Computed values

formula	symmetry	system	method	share of the lattice thermal conductivity that is tunnelling between modes at 300 K by the Boltzmann equation in r2SCAN, with one element's mass changed [%]	share of the heat-carrying phonons' scattering that is by four-phonon collisions at 300 K by the Boltzmann equation in r2SCAN, with one element's mass changed [%]	free path beyond which half of the heat is carried at 300 K by the Boltzmann equation in r2SCAN, with one element's mass changed [nm]	lattice thermal conductivity along a at 300 K by the Boltzmann equation in r2SCAN, with one element's mass changed [W/(m K)]	lattice thermal conductivity along b at 300 K by the Boltzmann equation in r2SCAN, with one element's mass changed [W/(m K)]	lattice thermal conductivity along c at 300 K by the Boltzmann equation in r2SCAN, with one element's mass changed [W/(m K)]
NaMgAs	P4/nmm, #129	temperature: 300, mass of: Na, mass: 39.1	Boltzmann equation in r2SCAN, with Na's mass set to 39.1	7	20	3.7	2.34	2.34	1.14